We ran the study of a defect (r²SCAN+rVV10, against HSE06's band edges) on B_C in 6H-SiC and found that its defect's formation energy in mid-gap, under the growth that favours it is 1.52 eV.
We ran r2SCAN on InRhO4 in P21/c and found that its largest atomic moment is 0.67 μB, its magnetisation is 0.00 T, its size of the spin polarisation at Fermi level is 0.00 % and its lead of parallel spins over the best other order is -15 meV per magnetic atom.
When H_i in MnP-type PtSi is calculated with revTPSS, the change of the cell's net moment with one H atom added is 0.00 μB.
When CsTi2OTe2 in P4/mmm, no. 123 is calculated with r2SCAN, the bulk modulus is 44 GPa.
When Sr2Sc2O5 in Ima2, no. 46 is calculated with HSE06, the volume is 15 Å³/atom.
When NaTa7W6Bi2 in P4/mmm, no. 123 is calculated with r2SCAN, the bulk modulus is 119 GPa.
When Sr4Ca2Mn2TiGe3O18 in P-3, no. 147 is calculated with r2SCAN, the shear modulus is 103 GPa and the Young's modulus is 262 GPa.
When SrLaAlGeO6 in R3, no. 146 is calculated with r2SCAN, the formation energy is -3.0 eV/atom.